DFT results

NbSiTe (#129), spin-orbit: if heavy; the bands' velocities (r2SCAN, with PBEsol's spin-orbit correction); Drude plasma energy at the r2SCAN level, with any correction for the spin-orbit interaction: 3.42 eV
(101) Mn₅Sn₇ surface (#107); r²SCAN; surface energy γ: 0.7 J/m²
Pa3Tc2RhSn3 (P-6); r²SCAN; crystallographic density Dx: 11.72 g/cm³; formation energy ΔEcp relative to the most competing phases: 50 meV/atom; atomization energy per atom: 5.69 eV per atom; density of states at the Fermi energy: 0.69 per eV per atom
Hf2TiS6 (C2/m); TASK; computed VBM–CBM gap: 1.0 eV
Cu₂AuTaTe₄ (#111), temperature: 300; r²SCAN; max. principal κL (300 K, BTE, r2SCAN): 2.84 W/(m K); isotopically pure average lattice thermal conductivity at room temperature (r2SCAN, BTE): 2.78 W/(m K); relative weight of four-phonon processes in the scattering of heat-conducting phonons at room temperature (r2SCAN Boltzmann transport): 9.4 %; phonon mean free path at 50% cumulative lattice thermal conductivity at room temperature (BTE, r2SCAN): 103.2 nm; κph,a (300 K, r2SCAN BTE): 2.84 W/(m K); b-axis lattice thermal conductivity at room temperature from the Boltzmann transport equation with r2SCAN: 2.84 W/(m K)
CrKr₂F₁₀ (#166); r2SCAN+rVV10; enthalpy of formation: -1.2 eV per atom
wurtzite AlN (P63mc), temperature: 300, grain: 20; Boltzmann equation in the hybrid HSE06; mean phonon thermal conductivity at room temperature from Boltzmann transport with the HSE06 hybrid functional: 332.98 W/(m K); lattice thermal conductivity along the least conductive direction at room temperature (BTE, HSE06): 312.06 W/(m K); κL,max/κL,min at room temperature (HSE06, BTE): 1.10; HSE06-BTE average phonon linewidth normalized by frequency at room temperature: 0.19 %; off-diagonal fraction κOD/κL at room temperature from phonon Boltzmann transport at the HSE06 level: 0.03 %; average lattice thermal conductivity at room temperature for a grain size of 20 nm (HSE06): 36.6 W/(m K); vs experimental value: thermal conductivity = 180 W/(m K) (substrate ceramic)
(103) Ta₄NbRe₃ surface (#123); GGA-PBEsol; surface energy γ: 3.4 J/m²